Computed values

pristine CoSi₂(111) terminated by a complete Si–Co–Si triple layer, I atom (in HfI3; bonded to Hf) of reacted HfI4 (split into HfI3 (on Co and Si) and I (on Co and Si)), θ = 0.91 nm⁻² by PBEsol ΔSCF on r2SCAN+rVV10 geometries (remark: its lab check passed, but had no case like this; other products may be lower) -> binding energy of the I 3d5/2 photoemission line (zero at the Fermi level, calibrated using one measured line) 619.01 eV
ligand-exchange intermediate for WOF₄(g) + In(CH₃)₃(g) → WO(CH₃)F₃(g) + In(CH₃)₂F(g), spin singlet, original and newly formed bonds coexisting by ωB97M-V//ωB97X-D3(BJ) (remark: not checked against measurements) -> H_rel (298 K, separated reactants as zero) -37.3 kJ/mol
Ta-site Re in amorphous TaB₂, avg. over sites by r2SCAN meta-GGA (remark: not checked against measurements; a learned potential made the glass; sites were chosen for an easy hop of the host's atom) -> binding energy to a neighboring Ta vacancy (positive = attractive) -0.01 eV, migration energy for exchange with a neighbouring Ta vacancy 1.62 eV, relative activation energy for vacancy hopping vs Ta (barrier difference less binding) -0.26 eV
monoclinic ZrO2 (P21/c), Ga on Zr's site next to Hf on Zr's site, charge 0, spin 1/2, about C1 symmetry, nucleus: O with 1 Ga at 1.91 Å and 2 Zr at 2.03 to 2.15 Å, 2.74 Å from the atom with the most spin by PBEsol on HSE06 geometries (remark: a lower, rearranged state exists) -> ¹⁷O A_iso -3.64 MHz, uniaxial hyperfine constant b of the oxygen-17 nucleus (A∥ = a + 2b) -8.36 MHz, ¹⁷O quadrupole coupling constant -1.84 MHz, N↑ − N↓ in the atom's Voronoi cell 0.052 electrons
interstitial H in amorphous In-Ga-Zn oxide (In:Ga:Zn = 1:1:2), 162-atom sample no. 4 by HSE06 + transition-state theory with r2SCAN prefactors (remark: a learned potential made the glass; the activation energy is too high, to judge by measurements) -> log₁₀ D_q (cm² s⁻¹), q = +1, at 100 °C -20.8, log₁₀ D_q (cm² s⁻¹), q = +1, at 200 °C -16.7, log₁₀ D_q (cm² s⁻¹), q = +1, at 300 °C -14.1, log₁₀ D_q (cm² s⁻¹), q = +1, at 400 °C -12.2
Be/Ti co-doped rocksalt GaN with 12.5% Be and 12.5% Ti on the cation sites, stress-free, Ga₃₆Be₆Ti₆N₄₈ SQS supercell, one configuration by r2SCAN+rVV10 -> unit-cell volume per cation site 18.65 Å³
luzonite-type Ga₀.₇₅Al₀.₂₅As, Ta interstitial defect, ordered alloy, elemental reference states for all atomic chemical potentials by rev-vdW-DF2 with HSE06 band edges (remark: a lower state may be missing; not checked against measurements) -> formation energy with the Fermi level at midgap 3.96 eV, equilibrium charge state for a mid-gap Fermi level 1 e
amorphous In-Ga-O with In:Ga = 1:1, Ga atom (bonded to 6 O; to 5 O without the defect; 4.00 Å from the defect) at an O vacancy holding two H (charge 0; as two H on metals; the missing O was bonded to 3 Ga; nearest metals Ga at 1.6 Å, Ga at 2.1 Å, Ga at 2.4 Å, In at 3.3 Å and Ga at 3.4 Å) by r2SCAN meta-GGA (remark: not checked against measurements; a learned potential made the glass; includes a lasting rearrangement of the glass; with the core hole its sign may differ) -> initial-state Ga 1s binding energy relative to the average for gallium in the defect-free film -0.03 eV, Ga 1s binding energy shift without final-state effects, relative to the same atom in the absence of the defect -0.01 eV
amorphous TiSi2O6, one CH4 molecule by transition-state theory on r2SCAN+rVV10 (remark: not checked against measurements; a learned potential made the glass; uncertain by an order of magnitude or more; a real film may be far more permeable; in some cells a lower path may be missing) -> common logarithm of the infinite-dilution permeability in mol m⁻¹ s⁻¹ Pa⁻¹ at T = 25 °C (median of 5 supercells) -47.8, common logarithm of the infinite-dilution permeability in mol m⁻¹ s⁻¹ Pa⁻¹ at T = 200 °C (median of 5 supercells) -35.8, common logarithm of the infinite-dilution permeability in mol m⁻¹ s⁻¹ Pa⁻¹ at T = 400 °C (median of 5 supercells) -29.7, common logarithm of the infinite-dilution permeability in mol m⁻¹ s⁻¹ Pa⁻¹ at T = 900 °C (median of 5 supercells) -23.3
interstitial B at the coincidence interface of Si-terminated CoSi2(111) with β-Si3N4(0001), areal solute density 1/0.49 nm⁻², commensurate 4:1 surface cells, θ = 0°, ε(Si₃N₄) = -1.2%, -1.2% by DFT (PBEsol) (remark: the same calculation in r2SCAN missed its lab check; an idealized interface, with no sites tried inside the Si3N4; it's nearly two separate defects in one place; depends on the coverage, as the cell is narrow; the fracture surfaces are metastable; holds only for this coverage, as the guest rebuilds the face; includes a transfer of charge that parted faces wouldn't have) -> change in Griffith work of interfacial separation per solute atom (Rice-Wang, negative if embrittling), solute on the Si₃N₄ fracture surface -1.97 eV
corundum (Al₂O₃), Al-site Ag, charge 0, spin 1, about C3 symmetry, nucleus: O with 4 Al at 1.84 to 2.00 Å, 4.2 Å from the atom with the most spin, mean of 3 alike by HSE06 hybrid DFT -> smallest-magnitude principal value of the ¹⁷O hyperfine tensor -1.45 MHz, ¹⁷O A-tensor eigenvalue of intermediate magnitude -1.55 MHz, largest-magnitude principal value of the ¹⁷O hyperfine tensor -4.84 MHz, core contribution to the ¹⁷O Fermi contact term 0.81 MHz
amorphous ZrO2 on amorphous Al2O3, O atom (bonded to 1 Al at 1.82 Å and 2 Zr at 2.09 to 2.11 Å; 0.2 Å from the defect's centre; at the interface) at an O vacancy (charge +1; spin moment 1 μB; 0.1 Å into the amorphous Al2O3 from the interface) in a stack by PBEsol ΔSCF on HSE06 geometries (remark: atoms' shifts narrowly missed their lab check; one small model of the interface; the mean of any spin-split line; atoms move off their sites; the defect has rebonded away from its first site) -> O 1s core-level shift with respect to the mean binding energy in the interior of a-ZrO₂ without the defect 0.71 eV